Crystal; System; Method; Remark; Ni 2p3/2 relative binding energy (substrate line set to zero) [eV]
bare NiSi(010), in the setting Pnma, whose b is the shortest axis; "surface Ni atom (bonded to 4 Si, and to Br of the adsorbate; 0.2 Å above the adsorbate-free surface's top heavy atom) beside intact adsorbed HBr, coverage 0.89 per nm²"; PBEsol ΔSCF on r²SCAN+rVV10 geometries; "its lab check passed, but had no case like this; the thin slab distorts; the surface is metastable, as it has a lower form; at best metastable, as a reacted form is lower"; -0.82